Crystal	Space group	Theory	Magnetic moment [μB/atom]
lithium iridium oxide (Li$_8$IrO$_6$)	R-3	r²SCAN	0.0
EuRu2Ge2	Fddd	r²SCAN	1.4
barium lutetium sulfide (BaLu$_2$S$_4$)	Amm2	r2SCAN+rVV10	0.0
MgNiZn intermetallic	Imma	r²SCAN	0.0